Simulation summary

Task: estimate the GGA-PBEsol result for Hf substituting for Ba (site 1 of 2) in BaTiO3 (space group C2221) (1 in 6) (remark: doubtful: the result may have an error that comes from the set-up or the analysis).
Answer: mean dopant–neighbour distance over the 12 closest atoms 2.684 Å

Task: estimate the r²SCAN result for Ta_{Sr} in Ba2SrGe6 (space group Immm) (sublattice concentration 1/4).
Answer: mean dopant–neighbour distance over the 12 closest atoms 3.045 Å and relative change in volume per atom -2.297 %

Task: estimate the r²SCAN result for Pd substituting for Pt in PtZn7 (space group Fm-3m) (25% Pd) (remark: doubtful: the k-mesh, or the interpolation on it, may be too coarse).
Answer: mean dopant–neighbour distance over the 12 closest atoms 2.705 Å

Task: estimate the r²SCAN result for Na_{Cs} in Cs2WClBr5 (space group I4mm) (sublattice concentration 1/8) (remark: doubtful: the result may have an error that comes from the set-up or the analysis).
Answer: mean dopant–neighbour distance over the 12 closest atoms 3.727 Å

Q: What does r²SCAN give for Re_{Nb} (12-fold site) in Nb5Te4 (space group I4/m) (sublattice concentration 1/25) (remark: doubtful: the cells may differ in a second way, such as a distortion that only some of them made, so their differences needn't come from the stated change)?
A: The mean dopant–neighbour distance over the 12 closest atoms is 2.880 Å.

Task: estimate the r²SCAN result for Cu_{Au} in hcp Au (sublattice concentration 1/36).
Answer: mean dopant–neighbour distance over the 12 closest atoms 2.863 Å and relative change in volume per atom -0.834 %

Task: estimate the r²SCAN result for As substituting for Ni in Ni3In (space group P63/mmc) (1 in 18) (remark: doubtful: the result may have an error that comes from the set-up or the analysis).
Answer: mean dopant–neighbour distance over the 12 closest atoms 2.673 Å

Q: What does r²SCAN give for Ge substituting for In in Mg2AuIn (space group P4/mmm) (1 in 8)?
A: The mean dopant–neighbour distance over the 12 closest atoms is 3.133 Å and the relative change in volume per atom is -2.120 %.

Q: What does r²SCAN give for Au_{Ni} in L12 Ni3Ge (Au doping level: 16.7%)?
A: The mean dopant–neighbour distance over the 12 closest atoms is 2.580 Å and the relative change in volume per atom is 9.986 %.

Task: estimate the r²SCAN result for W_{Ag} (site 1 of 2) in 4H hexagonal Ag (sublattice concentration 1/36).
Answer: mean dopant–neighbour distance over the 12 closest atoms 2.871 Å and relative change in volume per atom -0.233 %

Task: estimate the r²SCAN result for Rh_{Sr} in cubic perovskite SrFeO3 (sublattice concentration 1/7) (remark: doubtful: the result may have an error that comes from the set-up or the analysis).
Answer: mean dopant–neighbour distance over the 12 closest atoms 2.650 Å

Task: estimate the r²SCAN result for Rh_{Cu} in L12 AuCu3 (Rh doping level: 8.33%).
Answer: mean dopant–neighbour distance over the 12 closest atoms 2.670 Å and relative change in volume per atom 1.207 %